First-principles data

The reaction O-H* + Hf(NMe2)4 → O-Hf(NMe2)3* + HNMe2 (Hf(NMe2)4 = tetrakis(dimethylamido)hafnium) at a full inhibitor layer of 1-hexyne (bound by BuCCH + OH* → C6H9* + H2O; 5.0 per nm²) on amorphous HfO2 with 6.7 OH per nm² (1.19 nm² cell, gas at 10 Pa) was studied in transition-state theory on optB88-vdW//r²SCAN+rVV10 (remark: not checked against measurements; from a constrained structure, not a true saddle; one patch of a glass that a learned potential made; the final products' energy is unknown; with estimated vibrations), where its log10 of the net rate per site in s⁻¹ at 150 °C, ignoring competing reactions equals -61.6, its log10 of the net rate per site in s⁻¹ at 250 °C, ignoring competing reactions equals -50.9 and its log10 of the net rate per site in s⁻¹ at 350 °C, ignoring competing reactions equals -43.6.